When RaMgS2 (Pmmn) is calculated with r2SCAN+rVV10, the volume is 26.4 Å³ per atom.
We ran r2SCAN on AuBaMg₃ (Pm3̄m, no. 221) and found that its volume is 28.7 Å³ per atom.